Simulation summary

Task: estimate the WC result for hexagonal TiTaAlC in #187 (remark: doubtful: it includes the strain energy of another functional's geometry).
Answer: energy relative to the P-3m1 order with 0% unlike pairs 4.373 meV/atom

Task: estimate the MACE-MPA-0 (machine-learned potential) result for trigonal HfVAlC in #164 (P-3m1 order with 25% unlike pairs).
Answer: energy relative to the P-3m1 order with 0% unlike pairs -6.324 meV/atom

Q: What does DFT (PBE) give for trigonal HfNbAlC in #164 (P-3m1 order with 17% unlike pairs) (remark: doubtful)?
A: The energy relative to the P-3m1 order with 0% unlike pairs is -6.123 meV/atom.

Q: What does WC give for trigonal TaWCrC in #164 (P-3m1 order with 17% unlike pairs) (remark: doubtful: it includes the strain energy of another functional's geometry)?
A: The energy relative to the P-3m1 order with 0% unlike pairs is -5.417 meV/atom.